Calculated properties

formula, symmetry, system, functional, heat of solution of phosphorus on the boron sublattice [eV], E_sol(P_B) at the solubility limit [eV], volume change per P atom substituting for B [Å³], P–vacancy binding energy for P on the B site [eV]
cobalt monoboride, Pnma, isolated P impurity, DFT (r2SCAN), 0.66, 1.71, 6.4, 1.29